A neutral missing Ca atom in Ca$_{3}$ZnAl$_{3}$Ge$_{2}$ (P-62m, hexagonal) (27-atom cell, from the pure elements) was studied in MACE-MPA-0 (machine-learned potential), where its E$_{f}$ equals 2.2 eV.
Al$_{2}$Ga$_{3}$N$_{3}$As$_{2}$ (C2, monoclinic) was studied in PBE0, where its computed E$_{gap}$ equals 2.7 eV.
Within HSE06, a (010)-cut slab of Pd$_{5}$Ag (about 12 Å thick, with Ni for the outermost Pd) is found to have a computed E$_{gap}$ of 0.0 eV.
Within BEEF-vdW, Y5RuAg4 (P4/mmm) (remark: doubtful: it includes the strain energy of another functional's geometry) is found to have an enthalpy of formation of -0.3 eV per atom.
Within mBEEF, Si substituting for Al (next to 2 As and 2 P) in InAl3P2As2 (P-4m2) (1 in 12) (remark: doubtful) is found to have a net spin magnetic moment per cell of 0.471 μB and a maximum local spin moment of 0.056 μB.
Fe$_{2}$Co$_{5}$Si (Pbam, orthorhombic) was studied in PBEsol+DMFT, where its largest screened d-shell local moment in the paramagnetic phase equals 2.372 μB and its maximum short-time (τ = 0) d-shell moment equals 2.651 μB.
A Si substitutional on Cu in 2H-YCuO$_{2}$ (P6$_{3}$/mmc, hexagonal) (12.5% Si) was studied in HSE06, where its computed HOMO-LUMO gap equals 0.841 eV, its net spin magnetic moment per cell equals 1 μB and its maximum local spin moment equals 0.099 μB.
A Pb substitutional on As (site 1 of 2) in SrLaAs$_{2}$O$_{8}$ (I-4, tetragonal) (1 in 4) was studied in PBEsol, where its substitution energy E$_{sub}$ equals 4.8 eV.
VCu8 (I4/mmm) was studied in PBEsol (remark: not the ground state), where its enthalpy of formation equals 0.1 eV per atom.
A (010) slab of PbBiO$_{2}$F (P2$_{1}$/m, monoclinic) (7.7 Å film) was studied in HISS, where its conduction band minimum below the vacuum level equals 1.6 eV.
Within PBEsol, a P substitutional on Te (next to 1 Cd and 3 Hg) in Cd$_{3}$HgS$_{2}$Te$_{2}$ (R3m, rhombohedral) (1 in 8) (remark: doubtful) is found to have a net spin magnetic moment per cell of 0.496 μB and a maximum local spin moment of 0.051 μB.
A (100) slab of CrB-type zirconium monosilicide (5.6 Å film) was studied in AM05, where its near-Fermi-level density of states (DOS, window half-width ≈ 0.2 eV) equals 0.757 states/eV per atom.